YPb3 [Pm-3m] / GGA-PBEsol / K0: 57 GPa